DFT results

Compound & Space group & System & Theory & Remark & Result \\
\hline
4H-SiC & P63mc & Mg on Si's site next to interstitial O, 4H polytype, charge +1, spin 1/2, on the quasi-cubic site of Si, about C1 symmetry, nucleus: C with 3 Si at 1.86 to 1.87 Å and 1 Mg at 2.10 Å, with the most spin & PBEsol on HSE06 geometries & - & isotropic ¹³C hyperfine coupling a 27.0 MHz; axial ¹³C hyperfine coupling b (A∥ = a + 2b) 32.9 MHz; net spin on the atom (in its Voronoi cell) 0.349 electrons \\
cubic diamond (carbon) & - & Hg at a substitutional site (Hg(C)), charge 0, spin 1, about C2v symmetry, nucleus: C with 3 C at 1.47 to 1.51 Å and 1 Hg at 1.91 Å, 3.14 Å from the atom with the most spin, mean of 2 alike & r2SCAN on HSE06 geometries & in a test radical the isotropic part was over 25% off the all-electron value & isotropic ¹³C hyperfine coupling a 8.61 MHz; axial ¹³C hyperfine coupling b (A∥ = a + 2b) 8.13 MHz \\